First-principles data

When a surface Ru atom (bonded to H, 6 Al and 4 Ru, and to C of the adsorbate; level with the adsorbate-free surface's top heavy atom; one of 2 alike) beside intact adsorbed CoCp2 on clean (110) surface of RuAl (surface concentration Γ = 1.00 nm⁻²) is calculated with r2SCAN+rVV10 (remark: partly dissociated, with a bond stretched by over 18%; at best metastable, as a reacted form is lower), the Ru–H bond length is 1.81 Å, the length of the shortest ruthenium–aluminum bond is 2.51 Å, the Ru-Al bond length (max) is 2.70 Å, the length of the shortest ruthenium–ruthenium bond is 2.93 Å, the longest Ru–Ru bond length is 3.01 Å and the Ru–C bond length to the adsorbate is 2.10 Å. We ran r2SCAN+rVV10 on atomic Cl on the (101̄0) surface of GaN whose topmost Ga and N atoms each carry one NH₂ and one H, respectively (at an adsorbate coverage of 1.01 per square nanometre) and found that its shortest H···Cl hydrogen-bond distance (surface N-H donor) is 2.18 Å.